We ran RPBE ΔSCF on r2SCAN+rVV10 geometries on a surface Ta atom (bonded to 3 N, and to 2 C, O and Mo of the adsorbate; level with the adsorbate-free surface's top heavy atom) beside reacted Mo(CO)6 (split into C5MoO5 (on Ta) and CO (on Ta)) on bare θ-TaN(0001), ending in Ta (coverage 1.12 per nm²) (remark: its lab check passed, but had no case like this; the surface is metastable, as it has a lower form; other products may be lower) and found that its Ta 4f7/2 CLS relative to the substrate component is -0.14 eV.